Computed values

## monoclinic NaLiCdO2 (C2/m)
r²SCAN results
shear modulus G: 26 GPa
Young's modulus (Y): 70 GPa

## V2SiO4 (C2/m)
r2SCAN+U results
enthalpy of formation: -2.33 eV atom⁻¹